| Crystal | Symmetry | Case | Method | Remark | Result |
|---|---|---|---|---|---|
| YAgSeTe | R-3m | - | r2SCAN | doubtful | electron effective mass 0.61 mₑ |
| ScLa2Y | P4/mmm | - | HSE06 | - | lowest ω_opt(Γ) (< 0 if imaginary) -34.29 1/cm |
| Hf3PtSe8 | P-3m1 | +0.8% biaxial strain in the (0001) plane | rVV10 | without LO-TO splitting | ω_max(Γ) 215 1/cm |
| TiNbSi2 | C2/m | - | PET-MAD-S 1.6 (machine-learned potential) | - | lowest ω_opt(Γ) (< 0 if imaginary) -116.2 1/cm |